{"compound": "Pt5Au", "space_group": "P4/mmm", "system": "at 10 GPa", "method": "TPSS", "near-Fermi-level density of states (DOS, window half-width ≈ 0.2 eV) [states/eV per atom]": 1.433}
{"compound": "Ag₃LiY₂Ba₂", "space_group": "I4mm, no. 107", "method": "WC+SOC", "near-Fermi-level density of states (DOS, window half-width ≈ 0.2 eV) [states/eV per atom]": 0.925}
{"compound": "Ti₂WC₃", "space_group": "Amm2, no. 38", "method": "WC", "near-Fermi-level density of states (DOS, window half-width ≈ 0.2 eV) [states/eV per atom]": 0.734}
{"compound": "InSi₅", "space_group": "P4/mmm, no. 123", "method": "LAK", "near-Fermi-level density of states (DOS, window half-width ≈ 0.2 eV) [states/eV per atom]": 0.380}
{"compound": "AgPd₄", "space_group": "R3̄m, no. 166", "method": "HISS", "near-Fermi-level density of states (DOS, window half-width ≈ 0.2 eV) [states/eV per atom]": 0.913}
{"compound": "TiAl₃ (titanium trialuminide)", "space_group": "Pmmm, no. 47", "system": "keeping the NiAl₃ lattice", "method": "DFT-r2SCAN", "near-Fermi-level density of states (DOS, window half-width ≈ 0.2 eV) [states/eV per atom]": 0.485, "mean Fermi velocity ⟨v_F⟩ [10⁵ m/s]": 3.494, "Drude plasma energy ħω_p averaged over directions [eV]": 4.079, "direction-averaged ρλ [10⁻¹⁶ Ω m²]": 14.95}
{"compound": "TaZr₂C₂N", "space_group": "I4/mmm, no. 139", "method": "HISS", "near-Fermi-level density of states (DOS, window half-width ≈ 0.2 eV) [states/eV per atom]": 0.198}
{"compound": "Hf2TiRh", "space_group": "P4/mmm", "method": "r²SCAN-L", "near-Fermi-level density of states (DOS, window half-width ≈ 0.2 eV) [states/eV per atom]": 1.223}